compound	space group	system	method	remark	smallest-magnitude principal component of A(²⁷Al) [MHz]	intermediate-magnitude principal value of the ²⁷Al hyperfine tensor [MHz]	principal ²⁷Al hyperfine coupling of largest magnitude [MHz]
wurtzite AlN	P63mc	Sr on Al's site, charge 0, spin 1/2, about Cs symmetry, nucleus: Al with 4 N at 1.85 to 1.90 Å, 1.9 Å from the atom with the most spin, mean of 2 alike	HSE	the isotropic part lacks core polarization	-24.6	-26.3	-26.9
alpha-aluminium oxide	-	Re_Al, charge -1, spin 1/2, about C1 symmetry, nucleus: Al with 6 O at 1.81 to 1.98 Å, 3.47 Å from the atom with the most spin	HSE	the isotropic part lacks core polarization	10.3	10.6	13.3